DFT results

- tetragonal Cu3InAl2 (space group P4/mmm): r²SCAN+rVV10 atomic volume 14.2 Å³/atom
- monoclinic Zr2Ti2Se7S (space group Cm): r²SCAN+rVV10 (remark: doubtful: the cell and its end members may not have kept one structure) formation energy referenced to the P2/m phases of ZrTiS4 and ZrTiSe4 2.265 meV per atom
- tetragonal SnSi7 (space group I-42m), at 1 GPa: GFN1-xTB (tight binding) atomic volume 22.7 Å³/atom
- rhombohedral RbAlC2O6 (space group R-3): SevenNet-0 (machine-learned potential) single-crystal elastic constant C44 13.09 GPa, ν_H 0.249, longitudinal sound speed in the polycrystalline material 5.231 km s⁻¹, isotropic aggregate V_S 3.023 km s⁻¹, elastic-constant Debye temperature T_D 427.3 K
- orthorhombic Ta3Ti2W (space group Cmmm): hybrid DFT (HSE06) elastic-constant Debye temperature T_D 298.5 K
- monoclinic SrGe4O9 (space group C2): HISS calculated smallest direct gap 6.342 eV, G_H 62.12 GPa, modulus of elasticity (Hill average) 161.5 GPa, ν_H 0.300, longitudinal sound speed in the polycrystalline material 6.589 km s⁻¹, isotropic aggregate V_S 3.523 km s⁻¹
- tetragonal BeHg4Te5 (space group I-4): r²SCAN+SOC E_f -0.26 eV/atom
- CsLiS (space group P63/mmc): DFT-PBEsol (remark: doubtful) m_h* (harmonic average over directions) 0.892 m_0
- rhombohedral CoNiGe4 (space group R-3m), at 2.5 GPa: DFT (r2SCAN) lowest zone-centre optic mode frequency (negative when imaginary) 78.95 cm-1
- trigonal SrSnSO6 (space group P312): PBEsol+D3(BJ) atomic volume 12.6 Å³/atom
- TlMgGaCl6 (space group P312): DFT (r2SCAN) conduction-band effective mass 1.23 m_0
- tetragonal TaNb3Se2 (space group P4mm), -1.5% biaxial strain in the (001) plane: TPSS D(E) averaged from about 0.2 eV below to about 0.2 eV above E_F 0.702 states/eV per atom
- rhombohedral LaYO2 (space group R-3m): DFT (LDA) compression modulus 110 GPa
- rhombohedral NaLi2SbBr6 (space group R-3): DFT (r2SCAN) density 3.691 g/cm³, average nearest-neighbor distance 2.734 Å, unit-cell parameter a 6.916 Å, c 20.79 Å, mean distance between the antimony site and the 6 closest atoms 2.817 Å
- rhombohedral magnesium germanium nitride (space group R-3m), +1% uniaxial strain along [11-20]: PBEsol+D3 strain energy per atom 1.152 meV per atom, uniaxial stress (tension positive) 3.859 GPa
- rhombohedral strontium tin oxide (space group R-3): DFT-PBEsol lowest zone-centre optic mode frequency (negative when imaginary) 131.1 cm-1